First-principles data

Task: estimate the r2SCAN+U result for La₂O₆TiV (P2₁/c).
Answer: Néel temperature T_N 33 K, mean-field ordering temperature 50 K, Weiss temperature -92 K, energy span of the magnon dispersion 13 meV, max. magnon speed 7.6 km s⁻¹ and smallest spin wave velocity 2.7 km s⁻¹

Q: What does r2SCAN give for Cr₂MnV (Immm) (remark: With all its spins parallel, the crystal lies 205 meV per spin above this order in r2SCAN, which is far less than in the model. So its spins don't follow the model, and none of these values can be relied on; may be wrong, to judge by measurements)?
A: The Néel temperature T_N is 3090 K, the mean-field ordering temperature is 4170 K, the Weiss temperature is -6810 K, the energy span of the magnon dispersion is 925 meV and the max. magnon speed is 220 km s⁻¹.